Computed values

Crystal & Symmetry & System & Functional & Remark & Result \\
\hline
tetragonal Sr$_{2}$Ag$_{5}$Ga$_{3}$ & P-4m2, no. 115 & - & r2SCAN+D4 & - & near-Fermi-level density of states (DOS, window half-width ≈ 0.4 eV) 0.319 states/eV per atom \\
RuIr3 & I4/mmm & - & rVV10 & - & near-Fermi-level density of states (DOS, window half-width ≈ 0.4 eV) 0.904 states/eV per atom \\
trigonal discandium carbide & P-3m1, no. 164 & - & vdW-DF2 & - & near-Fermi-level density of states (DOS, window half-width ≈ 0.4 eV) 0.896 states/eV per atom \\
tetragonal PtRh$_{4}$ & I4/m, no. 87 & - & HSE12s & - & near-Fermi-level density of states (DOS, window half-width ≈ 0.4 eV) 0.991 states/eV per atom \\
trigonal Hf$_{3}$Ta$_{2}$S$_{3}$Se$_{7}$ & P3m1, no. 156 & - & optB88-vdW & - & near-Fermi-level density of states (DOS, window half-width ≈ 0.4 eV) 0.323 states/eV per atom \\
rhombohedral Mo$_{2}$CoNiSi$_{2}$ & R3m, no. 160 & Zn at the Si position (4-fold site), 1 in 8 & GGA-PBEsol & - & near-Fermi-level density of states (DOS, window half-width ≈ 0.4 eV) 1.135 states/eV per atom \\
triclinic Sn$_{2}$GeSi$_{2}$ & P-1, no. 2 & Bi at the Sn position (next to 1 Ge, 2 Si and 1 Sn), 1 in 12 & r²SCAN & - & near-Fermi-level density of states (DOS, window half-width ≈ 0.4 eV) 0.165 states/eV per atom \\
tetragonal Y$_{2}$RuAgC & P4/mmm, no. 123 & Zr at the Y position, 1 in 12 & r²SCAN & - & near-Fermi-level density of states (DOS, window half-width ≈ 0.4 eV) 0.421 states/eV per atom \\
hexagonal Ta$_{5}$As$_{2}$P$_{3}$ & P-6m2, no. 187 & Ge at the As position, 1 in 6 & rev-vdW-DF2 & - & near-Fermi-level density of states (DOS, window half-width ≈ 0.4 eV) 0.340 states/eV per atom \\
Zr2Ti2CrN5 & R3m & - & GGA-PBEsol & - & near-Fermi-level density of states (DOS, window half-width ≈ 0.4 eV) 0.368 states/eV per atom; spin polarization ratio near the Fermi energy -4.10 %; largest atomic spin magnetic moment 1.907 μ_B \\
Ti5Si3 & P63/mcm & - & optPBE-vdW & - & near-Fermi-level density of states (DOS, window half-width ≈ 0.4 eV) 0.751 states/eV per atom \\
Y3Cu2Ga7 & R-3m & neutral Ga vacancy (6-fold site), 48-atom cell & GGA-PBEsol & - & near-Fermi-level density of states (DOS, window half-width ≈ 0.4 eV) 0.401 states/eV per atom \\
tetragonal Ru$_{3}$Pt$_{5}$ & P4/mmm, no. 123 & Ag at the Ru position (site 2 of 2), 8.33% Ag & rMS-RPBEl & - & near-Fermi-level density of states (DOS, window half-width ≈ 0.4 eV) 1.249 states/eV per atom \\
CrRu3Pt2 & Pm & - & GGA-PBEsol & - & near-Fermi-level density of states (DOS, window half-width ≈ 0.4 eV) 0.932 states/eV per atom; E$_{mix}$ (ref. CrRu$_{5}$ and CrPt$_{5}$, both P-62m) -28.41 meV per atom \\
hexagonal HfNb$_{2}$AlC$_{2}$ & P6$_{3}$/mmc, no. 194 & Cr at the Nb position, 25% Cr & PBEsol+SOC & - & near-Fermi-level density of states (DOS, window half-width ≈ 0.4 eV) 0.424 states/eV per atom; total spin magnetic moment of the cell 1.787 μ_B; largest atomic spin magnetic moment 1.794 μ_B; maximum absolute m$_{orb}$ over all atomic sites 0.010 μ_B \\
Ta7GeCo4 & Imma & far pair & r²SCAN & doubtful: the average over energy may be far from the value at the Fermi level itself, and can even change the other way & near-Fermi-level density of states (DOS, window half-width ≈ 0.4 eV) 0.852 states/eV per atom \\
hexagonal VNi$_{3}$ & P6$_{3}$/mmc, no. 194 & - & HSEsol & - & near-Fermi-level density of states (DOS, window half-width ≈ 0.4 eV) 0.453 states/eV per atom; G$_{H}$ 112.3 GPa; E$_{VRH}$ 294.5 GPa; second-order elastic constant C$_{11}$ 458.5 GPa; second-order elastic constant C$_{12}$ 185.8 GPa; second-order elastic constant C$_{13}$ 150.5 GPa \\
trigonal HfTi$_{4}$Te$_{10}$ & P-3m1, no. 164 & neutral Ti on the Te site (site 4 of 5), 45-atom cell & r2SCAN+D3(BJ) & - & near-Fermi-level density of states (DOS, window half-width ≈ 0.4 eV) 0.587 states/eV per atom \\
monoclinic Ti$_{10}$CuSb$_{5}$ & C2, no. 5 & W at the Ti position (6-fold site), 1 in 20 & GGA-PBEsol & - & near-Fermi-level density of states (DOS, window half-width ≈ 0.4 eV) 0.927 states/eV per atom \\
orthorhombic Sc$_{14}$HfTi & Amm2, no. 38 & neutral interstitial C, 32-atom cell & HSE12 & - & near-Fermi-level density of states (DOS, window half-width ≈ 0.4 eV) 1.033 states/eV per atom \\
tetragonal TaPd$_{9}$InGa & I4/mmm, no. 139 & - & GGA-PBEsol & - & near-Fermi-level density of states (DOS, window half-width ≈ 0.4 eV) 0.440 states/eV per atom; E$_{mix}$ (ref. TaPd$_{9}$Ga$_{2}$ and TaPd$_{9}$In$_{2}$, both I4/mmm) 2.554 meV per atom \\
VFeCoGa & F-43m & - & GGA-PBEsol & - & near-Fermi-level density of states (DOS, window half-width ≈ 0.4 eV) 0.864 states/eV per atom; spin polarization ratio near the Fermi energy 43.56 %; largest atomic spin magnetic moment 0.563 μ_B \\
tetragonal In$_{10}$Sn$_{4}$Bi & I4/m, no. 87 & Si at the In position (8-fold site), 1 in 20 & OFR2 & - & near-Fermi-level density of states (DOS, window half-width ≈ 0.4 eV) 0.451 states/eV per atom \\
Co2ZnGe & P4/mmm & - & GGA-PBEsol & doubtful: the cells may be in different spin or electronic states, so their differences needn't come from the stated change & near-Fermi-level density of states (DOS, window half-width ≈ 0.4 eV) 0.615 states/eV per atom \\
tetragonal Mg$_{2}$Pt$_{9}$Ga & P4/mmm, no. 123 & neutral Pt-site vacancy (site 2 of 4), 24-atom cell & r²SCAN & - & near-Fermi-level density of states (DOS, window half-width ≈ 0.4 eV) 0.656 states/eV per atom \\
Hf4AuZn3 & Pmm2 & neutral Hf vacancy (next to 4 Au, 6 Hf and 3 Zn), 32-atom cell & r²SCAN & - & near-Fermi-level density of states (DOS, window half-width ≈ 0.4 eV) 0.795 states/eV per atom \\
orthorhombic V$_{4}$C$_{3}$ & Cmmm, no. 65 & neutral interstitial H, 28-atom cell & rev-vdW-DF2 & - & near-Fermi-level density of states (DOS, window half-width ≈ 0.4 eV) 0.583 states/eV per atom \\
rhombohedral Ta$_{2}$Mn$_{3}$Ni & R-3m, no. 166 & - & HSE & - & near-Fermi-level density of states (DOS, window half-width ≈ 0.4 eV) 0.549 states/eV per atom \\
cubic Mo$_{3}$Al$_{2}$C & P4$_{1}$32, no. 213 & Pt at the Al position, 6.25% Pt & GGA-PBEsol & doubtful: the cells may differ in a second way, such as a distortion that only some of them made, so their differences needn't come from the stated change & near-Fermi-level density of states (DOS, window half-width ≈ 0.4 eV) 0.631 states/eV per atom \\
SrAgO2 & P4/mmm & neutral Sr vacancy, 32-atom cell & GGA-PBEsol & - & near-Fermi-level density of states (DOS, window half-width ≈ 0.4 eV) 0.312 states/eV per atom \\
WAl5 & P6322 & Pd substituting for Al (site 3 of 3), 1 in 30 & r2SCAN+SOC & doubtful: the average over energy may be far from the value at the Fermi level itself, and can even change the other way & near-Fermi-level density of states (DOS, window half-width ≈ 0.4 eV) 0.234 states/eV per atom \\
hexagonal Nb$_{2}$Mo$_{2}$AlC$_{3}$ & P6$_{3}$/mmc, no. 194 & P at the C position (next to 3 Mo and 3 Nb), 4.17% P & MS-B86bl & - & near-Fermi-level density of states (DOS, window half-width ≈ 0.4 eV) 0.473 states/eV per atom \\